ilmenite-type ZnGeO3 (space group R-3), interstitial H by HSE -> transition level above valence band (+1/0) 4.40 eV, transition level below conduction band (+1/0) 0.02 eV
ScGeTaO6 (space group P42nm), neutral tantalum monovacancy, Ta-rich by r²SCAN -> defect formation energy 16.41 eV
PbTiO3 (space group C2/c), Nb on Ti's site, site 4e at 0 0.7 0.25 by r2SCAN with HSE06 band edges -> zero phonon line (hole capture at charge 0) 3.22 eV, relaxation energy (hole capture at charge 0) 0.84 eV, mean phonon energy (hole capture at charge 0) 67 meV, lower bound on the Huang Rhys factor (hole capture at charge 0) 12.5, classical barrier to nonradiative capture (hole capture at charge 0) 1.70 eV, emission peak if radiative (hole capture at charge 0) 2.39 eV
Ni0.625Zn0.375O (space group Fm-3m), random alloy by r2SCAN+U -> mean sizes of spin moments in atomic spheres (Ni) 1.67 μB
Th-Ir compound Th7Ir3 (space group P63mc), (10-10) surface plane, outermost layer Th, subsurface 2 Th by r²SCAN -> outer atoms move out from slab middle (Th) -0.10 Å
4H-silicon carbide (space group P63mc), defect pair of silicon-site boron and silicon-site arsenic by HSE -> binding energy (positive if they attract) (As_Si(+1) + B_Si(-1) → As_Si–B_Si(0)) 0.57 eV
strontium dialuminate (space group C2/c), oxygen-site chlorine, Wyck. 4e, frac. coords 0 0.47 0.25, defect's lowest-energy growth limit by r2SCAN with HSE06 band edges (remark: further charges may be stable) -> formation energy with Fermi level in mid gap 1.41 eV
barium scandium bismuth sulfide (BaSc2Bi2S) (space group P4/mmm), (100) surface plane, outermost layer half a layer of BaScS, subsurface ScBi2 by r2SCAN+rVV10 -> outer atoms move out from slab middle (Ba) -0.58 Å, outer atoms move out from slab middle (Sc) -0.47 Å, outer atoms move out from slab middle (S) 0.04 Å
B-tantala, tantalum-site iron, defect formation energy minimized over growth conditions by r2SCAN with HSE06 band edges -> formation energy with Fermi level in mid gap 1.30 eV
Sr2O(CN2) (space group R-3m), oxygen monovacancy by r2SCAN with HSE06 band edges (remark: further charges may be stable) -> transition level above valence band (+2/+1) 1.72 eV, transition level below conduction band (+2/+1) 3.20 eV, transition level above valence band (+1/0) 3.31 eV, transition level below conduction band (+1/0) 1.60 eV
Sc3C (space group R-3m), (0001) surface, ending in Sc over Sc and C by r²SCAN -> work function 3.81 eV
Cd2SeS (space group P-4m2), sulfur self-interstitial by r2SCAN+rVV10 with HSE06 band edges -> zero phonon line (electron capture at charge +1) 1.28 eV, relaxation energy (electron capture at charge +1) 0.44 eV, mean phonon energy (electron capture at charge +1) 29 meV, lower bound on the Huang Rhys factor (electron capture at charge +1) 15.3, classical barrier to nonradiative capture (electron capture at charge +1) 0.40 eV, emission peak if radiative (electron capture at charge +1) 0.84 eV
YSi3N5 (space group P212121), Zr on Y's site by HSE -> transition level above valence band (+1/0) 3.28 eV, transition level below conduction band (+1/0) 1.87 eV, transition level above valence band (0/-1) 4.16 eV, transition level below conduction band (0/-1) 0.98 eV, transition level above valence band (-1/-2) 4.41 eV, transition level below conduction band (-1/-2) 0.73 eV
Cu2ZnSnS4 (space group I-4), Mg on Cu's site, site 2c at 0 0.5 0.25, in the growth that favours it most by r2SCAN with HSE06 band edges -> formation energy with Fermi level in mid gap 0.53 eV
Cu3PO4 (space group P-3m1), (10-12) surface, ending in 2 Cu (out of Cu2O2) over O, 2 O (out of Cu2O2) and Cu by r²SCAN -> surface energy 0.44 J/m²
silver cadmium tin telluride (Ag2CdSnTe4) (space group I-42m), (001) surface plane, outermost layer half a layer of Ag, subsurface 2 Te, from the bulk band edges by HSE -> electron affinity 4.50 eV
scandium chromium carbide (Sc2CrC3) (space group Pbam), (131) surface plane, outermost layer C, subsurface CrC2 by r²SCAN -> outer atoms move out from slab middle (C) -0.27 Å
LaAs2 (space group P21/c), interstitial H, in the growth that favours it most by r2SCAN+rVV10 with HSE06 band edges (remark: further charges may be stable) -> formation energy with Fermi level at valence band top (charge +1) 1.10 eV, formation energy with Fermi level at valence band top (charge -1) 1.86 eV
titanium tin oxide (TiSn9O20) (space group C2/m), titanium-site aluminum by HSE (remark: further charges may be stable) -> transition level above valence band (0/-1) 0.64 eV, transition level below conduction band (0/-1) 2.63 eV
barium disulfide (space group C2/c), sulfur-site chlorine by r2SCAN+rVV10 with HSE06 band edges -> unpaired electrons (charge +1) 0.00, unpaired electrons (charge 0) 1, unpaired electrons (charge -1) 0.00
β-MoSi2 (space group P6222), Mo vacancy, in the growth that favours it most by r2SCAN with HSE06 band edges -> formation energy with Fermi level at valence band top (charge -4) 2.71 eV
Ga7AlAs8 (space group F-43m), Al vacancy by r2SCAN with HSE06 band edges -> transition level above valence band (-2/-3) 0.75 eV, transition level below conduction band (-2/-3) 0.71 eV
Zr-Al-Pb compound Zr5AlPb3 (space group P63/mcm), (10-11) surface plane, outermost layer half a layer of Pb, subsurface Zr and, on the other side, outermost layer half a layer of Pb, subsurface Zr2Al by r²SCAN -> mean surface energy 1.61 J/m², mean tensile surface stress averaged over directions 1.3 N/m
Sc2GeTe4 (space group C2/m), Ga on Ge's site, in the growth that favours it most by r2SCAN+rVV10 with HSE06 band edges -> formation energy with Fermi level in mid gap 0.62 eV